Computed values

matlockite PbFCl(100), 10.0 Å thin film / HSE06@PBE / electron affinity 2.46 eV
Li2TaNbO6 (Amm2) / HSE06@PBE / calculated smallest direct gap 5.461 eV
LaY3P4 (I4/mmm), (100) surface, 8.7 Å film / PBE / mean distance to the nearest neighbour 2.815 Å / distance between the film's outermost nuclei 5.945 Å / shortest distance between two atoms 2.745 Å
BaAg2S2 (P-3m1), (11-20) surface, 8.6 Å film / r²SCAN+D4 / ionization potential 4.12 eV